First-principles data

r2SCAN predicts that a C vacancy near the SiO₂/4H-SiC(0001) and (000-1) interfaces (1.3 Å from the SiO₂/4H-SiC(0001) interface (Si face, interface 1), on the SiC side, site bonded to 4 Si) (remark: one site in one model; the defect moves or rebonds away from this site; includes a wider rearrangement of the stack; the same calculation in HSE06 missed its lab check) has an effective correlation energy U (charge +1) of 0.18 eV and an effective correlation energy U (charge 0) of 1.13 eV. HSE06 predicts that oxygen interstitial (O_i) in a-In-Ga-Zn-O with In:Ga:Zn = 2:1:2 (site where the defect of charge 0 relaxes into a peroxide species, one O with Ga and In neighbors at 1.98 and 2.24 Å, its partner with Zn neighbors at 1.95 and 1.99 Å) (remark: a learned potential made the glass; not checked against measurements, and a related check on crystals missed; a single hole may be bound too weakly; one site in one model; a lower form of another sort isn't counted) has an effective correlation energy U of -1.27 eV. DD-PBE0 predicts that amorphous InGaZnO₄ with one O atom replaced by N (at an O site originally bonded to Ga at 1.92 Å, Zn at 2.00 Å, Ga at 2.11 Å, In at 2.25 Å) (remark: a learned potential made the glass; not checked against measurements, and a related check on crystals missed; a single hole may be bound too weakly; one site in one model) has an effective correlation energy U of -0.26 eV. TASK predicts that an O vacancy in the near-interface region of amorphous HfO₂ on a single WS₂ layer (distance to interface 1 = 5.2 Å, in a-HfO₂, Hf coordination number 4) (remark: one site in one model; includes a wider rearrangement of the stack; not converged with the cell's size; a lower structure may be missing; the same calculation in HSE06 missed its lab check) has an effective correlation energy U (charge +1) of -2.13 eV. HISS predicts that H interstitial near the Si(111) interface with SiO₂ (0.1 Å from interface 2 in a-SiO₂, bonded to 2 Si for q = +1 and to 1 Si for q = -1) (remark: one site in one model; the same calculation in HSE06 missed its lab check) has an effective correlation energy U (charge 0) of 0.04 eV. HSE06 (relaxed in HSE06) predicts that N on O's site in amorphous In-Ga-Zn oxide (In:Ga:Zn = 1:3:2) (at an O site originally bonded to Ga at 1.82 Å, Ga at 1.88 Å, Zn at 1.94 Å) (remark: a learned potential made the glass; not checked against measurements, and a related check on crystals missed; one site in one model) has an effective correlation energy U of 0.23 eV. HISS predicts that an O₂ molecule at an interstitial site in amorphous InGaZnO with an In:Ga:Zn ratio of 3:1:2 (mean over near-void sites) (remark: a learned potential made the glass; not checked against measurements, and a related check on crystals missed) has an effective correlation energy U of 0.23 eV. HSE06 (relaxed in HSE06) predicts that an O₂ molecule at an interstitial site in amorphous InGaZnO with an In:Ga:Zn ratio of 2:1:1 (next to a void, where at charge 0 it settles as molecular O₂ in the triplet state, one O lacking metal bonds and the other forming a 2.49 Å bond to Zn) (remark: a learned potential made the glass; not checked against measurements, and a related check on crystals missed; one site in one model) has an effective correlation energy U of 0.40 eV. HISS predicts that N-doped amorphous In-Zn-O (one N_O, In:Zn = 1:2) (on a fourfold-coordinated O site with Zn (1.92, 1.99, 2.06 Å) and In (2.28 Å) neighbors in the pristine host) (remark: a learned potential made the glass; not checked against measurements, and a related check on crystals missed; a single hole may be bound too weakly; one site in one model) has an effective correlation energy U of -0.23 eV. HISS predicts that a defect of charge +2 consisting of holes self-trapped as a peroxide in an amorphous oxide of indium, gallium and zinc in the atomic ratio 3:2:1 (on atoms within a few Å of an O site at the top of the valence band, originally bonded to Zn at 1.90 Å, Ga at 1.90 Å, Zn at 1.97 Å, In at 2.18 Å) (remark: a learned potential made the glass; not checked against measurements, and a related check on crystals missed; a single hole may be bound too weakly; one site in one model; includes a lasting rearrangement of the glass) has an effective correlation energy U of -0.26 eV. HISS predicts that interstitial O near the interface of amorphous SiO2 on amorphous InGaZnO4 (3.2 Å into the amorphous InGaZnO4 from interface 2, bonded to 2 In + 1 O at charge +1, bonded to 3 In + 1 Zn at charge -2) (remark: one site in one model; includes a wider rearrangement of the stack; the same calculation in HSE06 missed its lab check) has an effective correlation energy U (charge 0) of 1.68 eV and an effective correlation energy U (charge -1) of -1.71 eV. r2SCAN gives O-vacancy defect near the interface between Al₂O₃ and GaN(0001) (3.6 Å into amorphous Al₂O₃ from interface 1 (Ga face, (0001), of GaN), site bonded to 3 Al) (remark: one site in one model; a lower structure may be missing; the same calculation in HSE06 missed its lab check) an effective correlation energy U (charge +1) of 0.10 eV. r2SCAN gives a defect of charge +2 consisting of holes self-trapped as a peroxide in an amorphous oxide of indium, gallium and zinc in the atomic ratio 5:1:6 (on atoms near (within a few Å of) an O site of the highest valence state, which started with Zn bonds of 1.96, 1.98 and 2.00 Å and one In bond of 2.15 Å) (remark: a learned potential made the glass; not checked against measurements, and a related check on crystals missed; a single hole may be bound too weakly; one site in one model; includes a lasting rearrangement of the glass; a lower form of another sort isn't counted; the holes would rather be in the valence band) an effective correlation energy U of -0.76 eV. HISS gives a-In-Ga-O (In:Ga = 2:1) containing an O_i defect (site forming a peroxide in charge state 0, one O bonded to Ga (2.07 Å) and two In (2.31 and 2.55 Å), the other to two In (2.14 and 2.19 Å)) (remark: a learned potential made the glass; not checked against measurements, and a related check on crystals missed; a single hole may be bound too weakly; one site in one model) an effective correlation energy U of -1.30 eV. HSE06 (relaxed in HSE06) gives N-doped amorphous In-Zn-O (one N_O, In:Zn = 5:1) (4-fold O site, pre-defect In–O distances 2.08/2.13/2.17/2.27 Å) (remark: a learned potential made the glass; not checked against measurements, and a related check on crystals missed; one site in one model) an effective correlation energy U of -0.35 eV. TASK gives V_O defect in the interface region of a-HfO₂ on a-InGa₃Zn₂O₈ (mixed Ga/Hf/Zn coordination (1/1/1), 0.7 Å inside a-InGa₃Zn₂O₈ from interface 1) (remark: one site in one model; a nearby site is lower; a lower state of another sort isn't counted; includes a wider rearrangement of the stack; not converged with the cell's size; a lower structure may be missing; the same calculation in HSE06 missed its lab check) an effective correlation energy U (charge +1) of -1.35 eV. HSE06 predicts that a-In-Ga-O (In:Ga = 3:1) containing an O_i defect (site forming a peroxide in charge state 0, one O bonded to Ga (1.90 Å) and two In (2.24 and 2.45 Å), the other to two In (2.18 and 2.28 Å)) (remark: a learned potential made the glass; not checked against measurements, and a related check on crystals missed; a single hole may be bound too weakly; one site in one model) has an effective correlation energy U of -1.23 eV. TASK gives a dangling bond on an N atom bonded to two Si and one Ga, near Si₃N₄/polar-Al₀.₂₅Ga₀.₇₅N interfaces (1.1 Å into the amorphous Si3N4 from interface 1, the metal face, (0001), of Al0.25Ga0.75N against Si3N4) (remark: one site in one model; the same calculation in HSE06 missed its lab check) an effective correlation energy U (charge 0) of 0.62 eV. HISS gives N-doped amorphous Ga-Zn-O (one N_O, Ga:Zn = 1:1) (3-fold O site, pre-defect bonds to Ga of 1.88/1.88/1.97 Å) (remark: a learned potential made the glass; not checked against measurements, and a related check on crystals missed; a single hole may be bound too weakly; one site in one model) an effective correlation energy U of 0.62 eV. DD-PBE0 gives N-doped amorphous In-Zn-O (one N_O, In:Zn = 1:3) (on a fourfold-coordinated O site with Zn (1.97, 1.99, 2.06 Å) and In (2.22 Å) neighbors in the pristine host) (remark: a learned potential made the glass; not checked against measurements, and a related check on crystals missed; a single hole may be bound too weakly; one site in one model) an effective correlation energy U of -0.25 eV. HSE06 predicts that a Ga dangling bond with two As and one O back-bond near the Al₂O₃/cation-terminated In₀.₅Ga₀.₅As(001) interface (0.4 Å into the In₀.₅Ga₀.₅As from interface 1, its upper cation-terminated (001) face against Al₂O₃) (remark: one site in one model; this method failed its lab check on Si and SiC) has an effective correlation energy U (charge 0) of 0.10 eV. r2SCAN predicts that a-In-Ga-O (In:Ga = 1:5) containing an O_i defect (site that at defect charge 0 hosts a peroxo group, with two O–Ga bonds of 1.91 and 2.04 Å from one O and two of 2.08 and 2.21 Å from the other) (remark: a learned potential made the glass; not checked against measurements, and a related check on crystals missed; a single hole may be bound too weakly; one site in one model; includes a lasting rearrangement of the glass) has an effective correlation energy U of -0.43 eV. r2SCAN predicts that oxygen interstitial (O_i) in a-In-Ga-Zn-O with In:Ga:Zn = 2:1:3 (at a site where it rests at charge 0 as a peroxide ion, with O bonded to In at 2.15 Å, In at 2.27 Å, and O bonded to Zn at 1.93 Å, Zn at 2.07 Å) (remark: a learned potential made the glass; not checked against measurements, and a related check on crystals missed; a single hole may be bound too weakly; one site in one model) has an effective correlation energy U of -0.14 eV. HISS predicts that a Si dangling bond (backed by two N and one O) near the interface of Si4O5N2 on Si(001) (4.1 Å into the amorphous Si4O5N2 from interface 1) (remark: one site in one model; the same calculation in HSE06 missed its lab check) has an effective correlation energy U (charge 0) of 1.62 eV.